Task: estimate the harmonic transition-state theory on rev-vdW-DF2 result for *SiH3F → *SiH3 + *F on the Si/Ti-terminated Ti5Si3(0001) facet (remark: this method missed its lab check on barriers; the program warned about an electronic state; it probably has a faster way to split).
Answer: log10 of the forward rate coefficient in s⁻¹ at 200 °C 9.7, log10 of the forward rate coefficient in s⁻¹ at 300 °C 10.3, log10 of the forward rate coefficient in s⁻¹ at 400 °C 10.7, log10 of the site-normalized backward rate constant in s⁻¹ at unit coverages, 300 °C 0.9 and log10 of the reaction probability per gas-surface collision at 300 °C 0.0

Task: estimate the r²SCAN result for cubic Al2Pt (Fm-3m, cubic) (cubic fluorite, constant equitriaxial tension of 2 GPa plus stretching along [111], other σ components relaxed, Δσ and Δε taken from the equitriaxial state).
Answer: length of the most stretched Pt–Al bond at 12.5% tensile strain 2.753 Å and length of the most stretched Pt–Al bond at 15% tensile strain 2.802 Å

Q: What does HSE06 on r²SCAN geometries give for an In atom (bonded to 6 O; 2.69 Å from the defect) at interstitial H (charge +1; as a hydroxyl; nearest metals Zn at 2.5 Å, Zn at 2.5 Å, Zn at 2.6 Å, In at 2.7 Å and In at 3.2 Å) in a-InGaZnO (In:Ga:Zn = 2:1:3) (remark: such values missed their lab check, which had only other elements; a learned potential made the glass; includes a lasting rearrangement of the glass)?
A: The ¹¹⁵In NMR quadrupolar coupling parameter C_Q is 309 MHz.

Task: estimate the r²SCAN result for an O atom (bonded to 4 Zn; 2.47 Å from the defect) at an O vacancy holding one H (charge -1; as H on metal; the missing O was bonded to 2 In and 1 Zn; nearest metals Zn at 1.9 Å, In at 2.1 Å, In at 2.2 Å, Zn at 2.6 Å and Zn at 2.9 Å) in amorphous indium zinc oxide with an atomic In:Zn ratio of 1:3 (remark: not checked against measurements; a learned potential made the glass; it may ionize in a larger cell; metals trap two of the electrons, and in HSE06 such forms are almost never as stable as charge +1; without the cell's charged background, about 0.2 eV higher per unit of positive charge; with the core hole its sign may differ).
Answer: initial-state contribution to the O 1s binding energy shift from the average over O atoms in the defect-free film -0.03 eV and defect-induced initial-state shift in the O 1s binding energy of the same atom -0.22 eV

Q: What does r²SCAN give for the point defect N_O in ordered Hf0.5Zr0.5O2 (Pc, monoclinic) (O site, 2 Hf + 2 Zr neighbours at a mean 2.19 Å, net moment 1 μB at charge +4 and 0 μB at charge +3) (remark: it has rearranged away from the named sites; one charge is never the lowest (negative U); such energies were too low in their lab check)?
A: The vertical PL energy, conduction band electron captured by the defect at q = +4 is 2.78 eV.

Task: estimate the r²SCAN on r²SCAN+rVV10 geometries result for a C atom (bonded to 2 O and C) of intact adsorbed acetic acid on hydroxylated monoclinic HfO2(001) surface (7.6 bridging OH/nm²) (coverage 0.95 × 10¹⁴ cm⁻²) (remark: at best metastable, as a reacted form is lower; less sure, as electrons probably drifted into a level that the hole pulls down).
Answer: Bader charge of C with the core hole (hole charge included) 0.48 e and gain in QTAIM electron population of the adsorbate due to the core hole (exaggerates the charge transfer) 0.29

Q: What does PBEsol on HSE06 geometries give for Li_i–Hf_Si in low quartz (SiO2) (charge 0, spin 1/2, about C2 symmetry, nucleus: Si with 4 O at 1.60 to 1.63 Å, 3.17 Å from the atom with the most spin, mean of 2 alike) (remark: this charge is never the stable one)?
A: The Voronoi atomic spin population ρ is 0.006 electrons.

Task: estimate the rev-vdW-DF2 result for Si2Cl6* → 2 SiCl3* on Si-terminated NbSi2(10-12) with 6.5 CH3/nm² preadsorbed (slab area 1.53 × 10⁻¹⁴ cm² per cell) (remark: the surface itself rearranges; the layer rearranges into a higher form than its reference, and a lower one may exist; may include a further rebuilding of the surface; further bonds break past the saddle).
Answer: d(Si–Si) at the saddle point for the bond being cleaved 3.36 Å, magnitude of the imaginary frequency at the transition state in the rigid-slab approximation 52 cm^-1, q_Bader(ads) at the TS -1.16 e and E_ZPE(TS) − E_ZPE(IS) -0.06 eV

Task: estimate the RPBE//r²SCAN+rVV10 result for the reaction H* + H* → H2(g) (recombinative desorption) at the two atoms of the upper terrace's last dimer (Si-H and Ge-H) on Si(001)-(2×1)-H surface with SB steps (rebonded) (slab model with a 4.73 nm² lateral cell) (remark: not checked against measurements).
Answer: reaction energy to the separated products 1.38 eV, pre-desorption reaction energy (to adsorbed products) 1.39 eV and desorption energy of the volatile product -0.01 eV

Q: What does optB86b-vdW give for a 6-layer WS2 slab with layer sequence AbA, CaC, BcB, CaC, AbA, BcB, listed from the bottom (stacking listed bottom to top, anions in uppercase) (remark: not checked against measurements)?
A: The cell parameter a (kept at the isolated-layer value) is 3.168 Å, the potential step ΔV (upper minus lower vacuum) is -57.8 mV and the out-of-plane dipole moment per unit area P_2D (positive upward) is -0.512 pC/m.

Task: estimate the HSE result for a Si vacancy near the interface of Hf0.5Zr0.5O2/SiO2 on (001)-oriented Si (in Si, d = 1.7 Å from interface 1 (top Si(001) face/SiO2), site CN = 4 (Si)) (remark: one site in one model; the defect moves or rebonds away from this site).
Answer: M_tot (spin) for charge state +1 1 μ_B, closest Si–Si distance across the vacancy at charge +1 3.01 Å and maximum Hirshfeld spin moment on a single atom (Si), charge state +1 0.53 μ_B

Q: What does PW6B95-D3(BJ)//ωB97X-D3(BJ) give for the product complex of the gas-phase ligand exchange Sb(N(CH3)2)3 + SiH2Cl2 → Sb(N(CH3)2)2Cl + SiH2ClN(CH3)2 (singlet spin state) (remark: not checked against measurements)?
A: The ΔH_298 with respect to the isolated reactants is -89.1 kJ mol⁻¹.

Task: estimate the harmonic transition-state theory on rev-vdW-DF2 result for the elementary step Co(CO)4* → Co(CO)3* + CO* over the Co/Si termination of CoSi(100) after deposition of 20.5 Co atoms per nm² (slab area 1.17 × 10⁻¹⁴ cm² per cell) (remark: this method missed its lab check on clean surfaces' barriers; an adsorbed state may be short-lived; it may split as it lands; may be too fast, as any rise to the separated fragments isn't counted).
Answer: log10 of the forward rate coefficient in s⁻¹ at 200 °C 12.4, log10 of the forward rate coefficient in s⁻¹ at 300 °C 12.5 and log10 of the forward rate coefficient in s⁻¹ at 400 °C 12.6

Q: What does HSE06 on r²SCAN geometries give for an In atom (bonded to 6 O; 3.66 Å from the defect) at an O vacancy (charge +2; the missing O was bonded to 4 In; nearest metals In at 2.3 Å, In at 2.5 Å, In at 2.5 Å, In at 2.7 Å and In at 3.7 Å) in am-In2O3 (remark: such values missed their lab check, which had only other elements; a learned potential made the glass)?
A: The ¹¹⁵In NMR quadrupolar coupling parameter C_Q is 168 MHz.

Task: estimate the PBE0-D3(BJ) on r²SCAN+rVV10 geometries result for the reaction W-O + H2O → W-OH + H-O of one molecule with one W-O bond in amorphous WO3 (at one 1.84 Å bond picked for a low product, with the attacked W bonded to 4 O, and the leaving O to 2 W at an angle of 122° to the bond) (remark: barely checked against measurements; a learned potential made the glass; other bonds change too; its cells are open ones, with large voids; probably about 0.2 eV too low, to judge by coupled cluster on molecules; the search is unsure in glasses with a metal).
Answer: ΔE‡ (relative to the separated gas molecule and glass) 0.07 eV and energy barrier relative to the most stable pre-reaction complex at the bond 0.55 eV

Task: estimate the r²SCAN on HSE06 geometries result for Mn_Ga–Li_Ga in wurtzite GaN (P6_3mc, hexagonal) (0 charge state, spin-1, near-Cs symmetry).
Answer: total spin population on the Ga atoms 0.11 electrons, total spin population on the Li atoms 0.00 electrons, total spin population on the Mn atoms 1.95 electrons and total spin population on the N atoms -0.06 electrons